Simulation summary

Calculations on an In atom (with a share of the trapped electrons; neighbours O at 2.19, 2.32, 2.33 and 2.62 Å; nearest metal In at 2.94 Å; 1.34 Å from the defect) at an O vacancy (charge 0; the missing O was bonded to 2 In and 1 Ga; nearest metals In at 1.3 Å, In at 1.9 Å, Ga at 2.6 Å, Zn at 3.1 Å and In at 3.9 Å) in amorphous oxide with a metal composition of In:Ga:Zn = 4:1:1 with r2SCAN (remark: not checked against measurements; a learned potential made the glass; with the core hole its sign may differ) yield an initial-state In 1s binding-energy shift (relative to its element's mean in the defect-free film) of 0.65 eV and an initial-state In 1s binding-energy shift (relative to the same atom without the defect) of 0.49 eV.
With r2SCAN, we obtain for an In atom (neighbours O at 2.06, 2.10, 2.14, 2.17 and 2.50 Å; nearest metal In at 3.15 Å; 2.62 Å from the defect) at interstitial H (charge +1; as a hydroxyl; nearest metals Zn at 2.4 Å, In at 2.6 Å, In at 2.7 Å, In at 3.0 Å and In at 3.1 Å) in amorphous In-Zn oxide (In:Zn = 5:1) (remark: not checked against measurements; a learned potential made the glass; without the cell's charged background, about 0.2 eV higher per unit of positive charge; with the core hole its sign may differ) an initial-state In 1s binding-energy shift (relative to its element's mean in the defect-free film) of 0.28 eV and an initial-state In 1s binding-energy shift (relative to the same atom without the defect) of 0.64 eV.
Calculations on an In atom (bonded to 6 O; 3.84 Å from the defect) at an O vacancy holding one H (charge -1; as H on metal; the missing O was bonded to 3 In and 1 Ga; nearest metals In at 1.9 Å, Ga at 2.1 Å, In at 2.1 Å, In at 2.6 Å and In at 3.3 Å) in amorphous oxide of In and Ga in the atomic ratio 2:1 with r2SCAN (remark: not checked against measurements; a learned potential made the glass; the structure isn't a minimum in HSE06; it may ionize in a larger cell; metals trap two of the electrons, and in HSE06 such forms are almost never as stable as charge +1; without the cell's charged background, about 0.2 eV higher per unit of positive charge; with the core hole its sign may differ) yield an initial-state In 1s binding-energy shift (relative to its element's mean in the defect-free film) of 0.02 eV and an initial-state In 1s binding-energy shift (relative to the same atom without the defect) of -0.14 eV.
Calculations on an In atom (bonded to 5 O; 3.70 Å from the defect) at an O vacancy holding one H (charge -1; as H on metal; the missing O was bonded to 4 In; nearest metals In at 2.0 Å, In at 2.0 Å, In at 2.5 Å, In at 2.5 Å and Zn at 3.4 Å) in amorphous oxide with a metal composition of In:Ga:Zn = 10:1:1 with r2SCAN (remark: not checked against measurements; a learned potential made the glass; it may ionize in a larger cell; metals trap two of the electrons, and in HSE06 such forms are almost never as stable as charge +1; without the cell's charged background, about 0.2 eV higher per unit of positive charge; with the core hole its sign may differ) yield an initial-state In 1s binding-energy shift (relative to its element's mean in the defect-free film) of 0.06 eV and an initial-state In 1s binding-energy shift (relative to the same atom without the defect) of 0.12 eV.
With r2SCAN, we obtain for an In atom (bonded to 5 O; 3.86 Å from the defect) at interstitial H (charge -1; as a hydroxyl; nearest metals Ga at 2.3 Å, Ga at 2.5 Å, Ga at 2.6 Å, Zn at 2.6 Å and In at 2.6 Å) in amorphous oxide with a metal composition of In:Ga:Zn = 2:1:2 (remark: not checked against measurements; a learned potential made the glass; metals trap two of the electrons, and in HSE06 such forms are almost never as stable as charge +1; includes a lasting rearrangement of the glass; without the cell's charged background, about 0.2 eV higher per unit of positive charge; with the core hole its sign may differ) an initial-state In 1s binding-energy shift (relative to its element's mean in the defect-free film) of 0.23 eV and an initial-state In 1s binding-energy shift (relative to the same atom without the defect) of -0.01 eV.
With r2SCAN, we obtain for an In atom (bonded to 5 O; 2.78 Å from the defect) at an O vacancy (charge +2; the missing O was bonded to 3 In and 1 Zn; nearest metals Zn at 2.1 Å, In at 2.5 Å, In at 2.6 Å, In at 2.8 Å and Zn at 3.1 Å) in amorphous oxide with a metal composition of In:Ga:Zn = 5:1:3 (remark: not checked against measurements; a learned potential made the glass; includes a lasting rearrangement of the glass; without the cell's charged background, about 0.2 eV higher per unit of positive charge; with the core hole its sign may differ) an initial-state In 1s binding-energy shift (relative to its element's mean in the defect-free film) of -0.26 eV and an initial-state In 1s binding-energy shift (relative to the same atom without the defect) of -0.15 eV.
Calculations on an In atom (bonded to 5 O and 1 H; to 6 O without the defect; 1.93 Å from the defect) at an O vacancy holding one H (charge +1; as H on metal; the missing O was bonded to 2 In and 2 Zn; nearest metals Zn at 1.7 Å, In at 2.0 Å, In at 2.6 Å, Zn at 2.8 Å and Zn at 3.0 Å) in amorphous oxide with a metal composition of In:Ga:Zn = 5:1:6 with r2SCAN (remark: not checked against measurements; a learned potential made the glass; without the cell's charged background, about 0.2 eV higher per unit of positive charge; with the core hole its sign may differ) yield an initial-state In 1s binding-energy shift (relative to its element's mean in the defect-free film) of 0.34 eV and an initial-state In 1s binding-energy shift (relative to the same atom without the defect) of 0.44 eV.
With r2SCAN, we obtain for an In atom (neighbours O at 2.04, 2.09, 2.13, 2.13 and 2.39 Å; nearest metal Ga at 3.12 Å; 2.67 Å from the defect) at an O vacancy (charge +2; the missing O was bonded to 1 In and 2 Ga; nearest metals Ga at 2.5 Å, In at 2.7 Å, In at 3.4 Å, Ga at 3.6 Å and Ga at 3.7 Å) in amorphous oxide of In and Ga in the atomic ratio 1:5 (remark: not checked against measurements; a learned potential made the glass; includes a lasting rearrangement of the glass; without the cell's charged background, about 0.2 eV higher per unit of positive charge; with the core hole its sign may differ) an initial-state In 1s binding-energy shift (relative to its element's mean in the defect-free film) of 0.47 eV and an initial-state In 1s binding-energy shift (relative to the same atom without the defect) of 0.44 eV.
With r2SCAN, we obtain for an In atom (bonded to 6 O; 2.99 Å from the defect) at interstitial H (charge +1; as a hydroxyl; nearest metals Zn at 2.3 Å, Zn at 2.4 Å, Zn at 2.5 Å, Zn at 2.6 Å and In at 2.8 Å) in amorphous In-Ga-Zn oxide (In:Ga:Zn = 1:3:6) (remark: not checked against measurements; a learned potential made the glass; includes a lasting rearrangement of the glass; without the cell's charged background, about 0.2 eV higher per unit of positive charge; with the core hole its sign may differ) an initial-state In 1s binding-energy shift (relative to its element's mean in the defect-free film) of -0.49 eV and an initial-state In 1s binding-energy shift (relative to the same atom without the defect) of -0.51 eV.
Calculations on an In atom (bonded to 6 O; 3.36 Å from the defect) at interstitial H (charge +1; as a hydroxyl; nearest metals Zn at 2.5 Å, In at 2.6 Å, Zn at 2.6 Å, Zn at 2.6 Å and In at 3.0 Å) in amorphous oxide of In and Zn in the atomic ratio 1:2 with r2SCAN (remark: not checked against measurements; a learned potential made the glass; includes a lasting rearrangement of the glass; without the cell's charged background, about 0.2 eV higher per unit of positive charge; with the core hole its sign may differ) yield an initial-state In 1s binding-energy shift (relative to its element's mean in the defect-free film) of -0.04 eV and an initial-state In 1s binding-energy shift (relative to the same atom without the defect) of -0.04 eV.
Calculations on an In atom (bonded to 6 O; 3.94 Å from the defect) at an O vacancy with one H 3.5 Å away (charge -1; as H on metal; the missing O was bonded to 3 In and 1 Zn; the metals nearest to the vacant site are In at 1.9 Å, In at 2.2 Å, In at 2.2 Å, In at 2.4 Å and Zn at 2.9 Å) in amorphous In-Ga-Zn oxide (In:Ga:Zn = 4:2:3) with r2SCAN (remark: not checked against measurements; a learned potential made the glass; it may ionize in a larger cell; metals trap two of the electrons, and in HSE06 such forms are almost never as stable as charge +1; without the cell's charged background, about 0.2 eV higher per unit of positive charge; with the core hole its sign may differ) yield an initial-state In 1s binding-energy shift (relative to its element's mean in the defect-free film) of -0.13 eV and an initial-state In 1s binding-energy shift (relative to the same atom without the defect) of 0.09 eV.
With r2SCAN, we obtain for an In atom (with a share of the trapped electrons; neighbours O at 2.12, 2.37, 2.39, 2.40 and 2.50 Å; nearest metal Zn at 2.70 Å; 2.66 Å from the defect) at interstitial H (charge -1; as a hydroxyl; nearest metals Zn at 2.5 Å, Zn at 2.5 Å, In at 2.7 Å, Ga at 2.7 Å and Zn at 3.2 Å) in amorphous In-Ga-Zn oxide (In:Ga:Zn = 2:1:3) (remark: not checked against measurements; a learned potential made the glass; it may ionize in a larger cell; metals trap two of the electrons, and in HSE06 such forms are almost never as stable as charge +1; without the cell's charged background, about 0.2 eV higher per unit of positive charge; with the core hole its sign may differ) an initial-state In 1s binding-energy shift (relative to its element's mean in the defect-free film) of 0.14 eV and an initial-state In 1s binding-energy shift (relative to the same atom without the defect) of 0.32 eV.
With r2SCAN, we obtain for an In atom (bonded to 6 O; 3.67 Å from the defect) (the lower in shift of 2 such) at an O vacancy with one H 2.7 Å away (charge -1; as H on metal; the missing O was bonded to 2 In and 1 Ga; the metals nearest to the vacant site are In at 1.5 Å, Ga at 1.7 Å, In at 2.9 Å, Zn at 3.2 Å and In at 3.3 Å) in amorphous In-Ga-Zn oxide (In:Ga:Zn = 3:1:1) (remark: not checked against measurements; a learned potential made the glass; metals trap two of the electrons, and in HSE06 such forms are almost never as stable as charge +1; includes a lasting rearrangement of the glass; without the cell's charged background, about 0.2 eV higher per unit of positive charge; with the core hole its sign may differ) an initial-state In 1s binding-energy shift (relative to its element's mean in the defect-free film) of -0.55 eV and an initial-state In 1s binding-energy shift (relative to the same atom without the defect) of -0.22 eV.
With r2SCAN, we obtain for an In atom (bonded to 5 O; to 6 O without the defect; 3.53 Å from the defect) at an O vacancy (charge +2; the missing O was bonded to 3 In and 1 Zn; nearest metals In at 2.0 Å, Zn at 2.2 Å, In at 2.4 Å, In at 2.5 Å and In at 3.5 Å) in amorphous oxide of In and Zn in the atomic ratio 1:1 (remark: not checked against measurements; a learned potential made the glass; without the cell's charged background, about 0.2 eV higher per unit of positive charge; with the core hole its sign may differ) an initial-state In 1s binding-energy shift (relative to its element's mean in the defect-free film) of 0.67 eV and an initial-state In 1s binding-energy shift (relative to the same atom without the defect) of -0.01 eV.
Calculations on an In atom (bonded to 5 O; 3.90 Å from the defect) at interstitial H (charge -1; as H on metal; nearest metals Ga at 1.5 Å, Ga at 2.7 Å, Ga at 2.8 Å, Ga at 3.2 Å and Zn at 3.3 Å) in InGaZnO4 in a low-density amorphous state at 5.53 g/cm³ with r2SCAN (remark: not checked against measurements; a learned potential made the glass; usually not the lowest form at this charge; includes a lasting rearrangement of the glass; without the cell's charged background, about 0.2 eV higher per unit of positive charge; with the core hole its sign may differ) yield an initial-state In 1s binding-energy shift (relative to its element's mean in the defect-free film) of 0.23 eV and an initial-state In 1s binding-energy shift (relative to the same atom without the defect) of -0.56 eV.
With r2SCAN, we obtain for an In atom (bonded to 4 O; to 5 O without the defect; 2.23 Å from the defect) at an O vacancy (charge 0; the missing O was bonded to 2 In and 1 Ga; nearest metals Zn at 1.5 Å, Ga at 1.8 Å, In at 2.2 Å, In at 2.4 Å and In at 3.7 Å) in amorphous In-Ga-Zn oxide (In:Ga:Zn = 1:2:1) (remark: not checked against measurements; a learned potential made the glass; with the core hole its sign may differ) an initial-state In 1s binding-energy shift (relative to its element's mean in the defect-free film) of 0.62 eV and an initial-state In 1s binding-energy shift (relative to the same atom without the defect) of 0.55 eV.
Calculations on an In atom (bonded to 6 O; 3.93 Å from the defect) at an O vacancy holding one H (charge -1; as H on metal; the missing O was bonded to 4 In; nearest metals In at 1.7 Å, In at 2.3 Å, In at 2.4 Å, In at 2.7 Å and In at 3.2 Å) in amorphous In-Ga oxide (In:Ga = 3:1) with r2SCAN (remark: not checked against measurements; a learned potential made the glass; it may ionize in a larger cell; metals trap two of the electrons, and in HSE06 such forms are almost never as stable as charge +1; without the cell's charged background, about 0.2 eV higher per unit of positive charge; with the core hole its sign may differ) yield an initial-state In 1s binding-energy shift (relative to its element's mean in the defect-free film) of 0.08 eV and an initial-state In 1s binding-energy shift (relative to the same atom without the defect) of -0.16 eV.
Calculations on an In atom (bonded to 6 O; 2.37 Å from the defect) at interstitial H (charge +1; as a hydroxyl; nearest metals In at 2.4 Å, In at 2.4 Å, Ga at 2.4 Å, Zn at 2.6 Å and Zn at 3.2 Å) in amorphous In-Ga-Zn oxide (In:Ga:Zn = 3:1:2) with r2SCAN (remark: not checked against measurements; a learned potential made the glass; without the cell's charged background, about 0.2 eV higher per unit of positive charge; with the core hole its sign may differ) yield an initial-state In 1s binding-energy shift (relative to its element's mean in the defect-free film) of -0.43 eV and an initial-state In 1s binding-energy shift (relative to the same atom without the defect) of 0.05 eV.
Calculations on an In atom (neighbours O at 2.04, 2.12, 2.14 and 2.36 Å; H at 1.81 Å; nearest metal In at 3.09 Å; 1.81 Å from the defect) at an O vacancy holding one H (charge +1; as H on metal; the missing O was bonded to 3 In; nearest metals In at 2.0 Å, In at 2.3 Å, In at 2.4 Å, In at 3.1 Å and In at 3.2 Å) in amorphous oxide of In and Zn in the atomic ratio 2:1 with r2SCAN (remark: not checked against measurements; a learned potential made the glass; the structure isn't a minimum in HSE06; without the cell's charged background, about 0.2 eV higher per unit of positive charge; with the core hole its sign may differ) yield an initial-state In 1s binding-energy shift (relative to its element's mean in the defect-free film) of 0.62 eV and an initial-state In 1s binding-energy shift (relative to the same atom without the defect) of 0.51 eV.
Calculations on an In atom (bonded to 6 O; 3.12 Å from the defect) at an O vacancy with one H 6.0 Å away (charge -1; as H on metal; the missing O was bonded to 1 In and 2 Ga; the metals nearest to the vacant site are In at 2.0 Å, Zn at 2.3 Å, Ga at 2.5 Å, Ga at 3.0 Å and In at 3.1 Å) in amorphous oxide with a metal composition of In:Ga:Zn = 2:3:1 with r2SCAN (remark: not checked against measurements; a learned potential made the glass; it may ionize in a larger cell; metals trap two of the electrons, and in HSE06 such forms are almost never as stable as charge +1; without the cell's charged background, about 0.2 eV higher per unit of positive charge; with the core hole its sign may differ) yield an initial-state In 1s binding-energy shift (relative to its element's mean in the defect-free film) of 0.05 eV and an initial-state In 1s binding-energy shift (relative to the same atom without the defect) of -0.10 eV.
With r2SCAN, we obtain for an In atom (bonded to 6 O; 2.59 Å from the defect) at interstitial H (charge +1; as a hydroxyl; nearest metals In at 2.6 Å, In at 2.6 Å, Ga at 2.6 Å, Ga at 2.7 Å and In at 3.0 Å) in amorphous oxide with a metal composition of In:Ga:Zn = 3:2:1 (remark: not checked against measurements; a learned potential made the glass; without the cell's charged background, about 0.2 eV higher per unit of positive charge; with the core hole its sign may differ) an initial-state In 1s binding-energy shift (relative to its element's mean in the defect-free film) of -0.20 eV and an initial-state In 1s binding-energy shift (relative to the same atom without the defect) of 0.29 eV.
With r2SCAN, we obtain for an In atom (bonded to 6 O; 3.85 Å from the defect) at an O vacancy with one H 3.3 Å away (charge -1; as H on metal; the missing O was bonded to 3 In; the metals nearest to the vacant site are In at 1.4 Å, In at 1.9 Å, In at 2.3 Å, In at 3.1 Å and In at 3.8 Å) in a-In2O3 (remark: not checked against measurements; a learned potential made the glass; metals trap two of the electrons, and in HSE06 such forms are almost never as stable as charge +1; without the cell's charged background, about 0.2 eV higher per unit of positive charge; with the core hole its sign may differ) an initial-state In 1s binding-energy shift (relative to its element's mean in the defect-free film) of -0.12 eV and an initial-state In 1s binding-energy shift (relative to the same atom without the defect) of 0.06 eV.
With r2SCAN, we obtain for an In atom (with a share of the trapped electrons; neighbours O at 2.11, 2.13, 2.26, 2.42 and 2.47 Å; nearest metal In at 2.79 Å; 2.28 Å from the defect) at an O vacancy holding one H (charge -1; as H on metal; the missing O was bonded to 3 In and 1 Zn; nearest metals In at 1.8 Å, In at 2.1 Å, Zn at 2.2 Å, In at 2.3 Å and Ga at 3.2 Å) in amorphous In-Ga-Zn oxide (In:Ga:Zn = 2:1:1) (remark: not checked against measurements; a learned potential made the glass; it may ionize in a larger cell; metals trap two of the electrons, and in HSE06 such forms are almost never as stable as charge +1; without the cell's charged background, about 0.2 eV higher per unit of positive charge; with the core hole its sign may differ) an initial-state In 1s binding-energy shift (relative to its element's mean in the defect-free film) of 0.00 eV and an initial-state In 1s binding-energy shift (relative to the same atom without the defect) of 0.37 eV.
With r2SCAN, we obtain for an In atom (bonded to 6 O; to 5 O without the defect; 3.49 Å from the defect) at interstitial H (charge -1; as a hydroxyl; nearest metals Zn at 2.3 Å, Zn at 2.5 Å, Zn at 2.5 Å, Zn at 2.6 Å and Zn at 2.9 Å) in amorphous oxide with a metal composition of In:Ga:Zn = 1:1:4 (remark: not checked against measurements; a learned potential made the glass; metals trap two of the electrons, and in HSE06 such forms are almost never as stable as charge +1; includes a lasting rearrangement of the glass; without the cell's charged background, about 0.2 eV higher per unit of positive charge; with the core hole its sign may differ) an initial-state In 1s binding-energy shift (relative to its element's mean in the defect-free film) of -0.28 eV and an initial-state In 1s binding-energy shift (relative to the same atom without the defect) of -0.36 eV.
Calculations on an In atom (with a share of the trapped electrons; neighbours O at 2.11, 2.22, 2.31 and 2.45 Å; nearest metal Ga at 2.69 Å; 3.39 Å from the defect) at interstitial H (charge -1; as a hydroxyl; nearest metals Ga at 2.4 Å, Ga at 2.5 Å, Ga at 2.7 Å, Ga at 2.8 Å and In at 3.2 Å) in amorphous oxide of In and Ga in the atomic ratio 1:2 with r2SCAN (remark: not checked against measurements; a learned potential made the glass; it may ionize in a larger cell; metals trap two of the electrons, and in HSE06 such forms are almost never as stable as charge +1; without the cell's charged background, about 0.2 eV higher per unit of positive charge; with the core hole its sign may differ) yield an initial-state In 1s binding-energy shift (relative to its element's mean in the defect-free film) of -0.11 eV and an initial-state In 1s binding-energy shift (relative to the same atom without the defect) of -0.35 eV.
With r2SCAN, we obtain for an In atom (bonded to 5 O; 3.98 Å from the defect) at an O vacancy (charge +2; the missing O was bonded to 2 In and 1 Ga; nearest metals In at 2.2 Å, Ga at 2.8 Å, In at 3.0 Å, Zn at 3.2 Å and Ga at 3.3 Å) in amorphous oxide with a metal composition of In:Ga:Zn = 1:3:2 (remark: not checked against measurements; a learned potential made the glass; without the cell's charged background, about 0.2 eV higher per unit of positive charge; with the core hole its sign may differ) an initial-state In 1s binding-energy shift (relative to its element's mean in the defect-free film) of -0.30 eV and an initial-state In 1s binding-energy shift (relative to the same atom without the defect) of 0.15 eV.
With r2SCAN, we obtain for an In atom (bonded to 6 O; 3.38 Å from the defect) at an O vacancy (charge +2; the missing O was bonded to 3 Ga; nearest metals Ga at 1.6 Å, Ga at 2.3 Å, Ga at 3.0 Å, Ga at 3.2 Å and Ga at 3.3 Å) in amorphous oxide with a metal composition of In:Ga:Zn = 1:4:1 (remark: not checked against measurements; a learned potential made the glass; includes a lasting rearrangement of the glass; without the cell's charged background, about 0.2 eV higher per unit of positive charge; with the core hole its sign may differ) an initial-state In 1s binding-energy shift (relative to its element's mean in the defect-free film) of -0.23 eV and an initial-state In 1s binding-energy shift (relative to the same atom without the defect) of 0.21 eV.
Calculations on an In atom (with a share of the trapped electrons; neighbours O at 2.08, 2.16, 2.18 and 2.40 Å; nearest metal Ga at 2.95 Å; 1.98 Å from the defect) at an O vacancy (charge 0; the missing O was bonded to 2 In and 1 Ga; nearest metals Ga at 1.6 Å, In at 2.0 Å, In at 2.3 Å, In at 3.6 Å and In at 3.7 Å) in amorphous oxide of In and Ga in the atomic ratio 1:1 with r2SCAN (remark: not checked against measurements; a learned potential made the glass; with the core hole its sign may differ) yield an initial-state In 1s binding-energy shift (relative to its element's mean in the defect-free film) of 0.67 eV and an initial-state In 1s binding-energy shift (relative to the same atom without the defect) of 0.38 eV.